First-principles data

At the PBE level, SnGe<sub>2</sub>Se<sub>3</sub> (Cm, #8) (biaxially strained by -1.6% in the (001) plane) shows an energy difference ΔE with respect to the unstrained lattice of 2.632 meV per atom and an avg. in-plane stress (+ = tension) of -0.986 GPa.

At the PET-MAD-S 1.6 (machine-learned potential) level, a freestanding sheet of CdI<sub>2</sub> (strained +1% along both in-plane axes) shows an energy difference ΔE with respect to the unstrained lattice of 1.097 meV per atom and an avg. in-plane σ<sub>2D</sub> (tension > 0) of 0.326 N/m.

At the r2SCAN level, NaCl-type LaSb (+1.5% biaxial strain parallel to (001), zero out-of-plane strain) shows an energy difference ΔE with respect to the unstrained lattice of 6.965 meV per atom and an avg. in-plane stress (+ = tension) of 2.021 GPa.

At the GFN1-xTB (tight binding) level, B<sub>5</sub>P<sub>3</sub>As<sub>2</sub> (R3m, #160) (under uniaxial strain of +3% in the [0001] direction) shows an energy difference ΔE with respect to the unstrained lattice of 11.69 meV per atom and a uniaxial stress σ (positive in tension) of 9.877 GPa.

According to PET-OMat-S (machine-learned potential), FeMnSe<sub>2</sub> (P-3m1, #164) (under uniaxial strain of -0.8% in the [0001] direction) has an energy difference ΔE with respect to the unstrained lattice of 0.484 meV per atom and a uniaxial stress σ (positive in tension) of -1.195 GPa.

According to PBE, RuCoNi2Si8 (P2/m) (+2.4% biaxial strain in the (001) plane, other dimensions held) (remark: doubtful) has an energy difference ΔE with respect to the unstrained lattice of 15.83 meV per atom.

According to Stillinger-Weber (force field), a freestanding sheet of MoSSe (strained -2% along both in-plane axes) has an energy difference ΔE with respect to the unstrained lattice of 10.34 meV per atom and an avg. in-plane σ<sub>2D</sub> (tension > 0) of -2.904 N/m.

According to rev-vdW-DF2, Ge<sub>2</sub>BiSb<sub>3</sub>Te<sub>8</sub> (Pm, #6) (+2% biaxial strain parallel to (001), zero out-of-plane strain) has an energy difference ΔE with respect to the unstrained lattice of 6.949 meV per atom and an avg. in-plane stress (+ = tension) of 1.715 GPa.

According to SevenNet-0 (machine-learned potential), Li8VO6 (R-3) (-1% biaxial strain in the (0001) plane) has an energy difference ΔE with respect to the unstrained lattice of 1.016 meV per atom and an avg. in-plane stress (+ = tension) of -1.948 GPa.

At the PBEsol level, R8 Si (R-3, #148) (under uniaxial strain of +1% in the [0001] direction) shows an energy difference ΔE with respect to the unstrained lattice of 0.709 meV per atom and a uniaxial stress σ (positive in tension) of 1.235 GPa.

According to PET-MAD-S 1.6 (machine-learned potential), zinc-blende SiGe (biaxially strained by -1.6% in the (110) plane) has an energy difference ΔE with respect to the unstrained lattice of 5.918 meV per atom and an avg. in-plane stress (+ = tension) of -2.775 GPa.

At the PBE level, a freestanding sheet of Si<sub>2</sub>AsP (strained +1% along both in-plane axes) shows an energy difference ΔE with respect to the unstrained lattice of 1.851 meV per atom and an avg. in-plane σ<sub>2D</sub> (tension > 0) of 0.963 N/m.

At the PET-OMat-S (machine-learned potential) level, TiCa<sub>2</sub>SiO<sub>6</sub> (Fm-3m, #225) (biaxially strained by +4.5% in the (001) plane) shows an energy difference ΔE with respect to the unstrained lattice of 42.13 meV per atom and an avg. in-plane stress (+ = tension) of 13.16 GPa.

At the PBE+D3 level, cassiterite (SnO<sub>2</sub>) (+2% biaxial strain parallel to (001), zero out-of-plane strain) shows an energy difference ΔE with respect to the unstrained lattice of 9.703 meV per atom and an avg. in-plane stress (+ = tension) of 5.795 GPa.

At the rigid-ion Morse (force field) level, Ba2TiSnO6 (P4/mmm) (-2.25% biaxial strain in the (110) plane) shows an energy difference ΔE with respect to the unstrained lattice of 14.63 meV per atom and an avg. in-plane stress (+ = tension) of -8.015 GPa.

At the PET-OMat-S (machine-learned potential) level, rutile TiO<sub>2</sub> (P4<sub>2</sub>/mnm, #136) (biaxially strained by -3% in the (001) plane) shows an energy difference ΔE with respect to the unstrained lattice of 20.90 meV per atom and an avg. in-plane stress (+ = tension) of -10.89 GPa.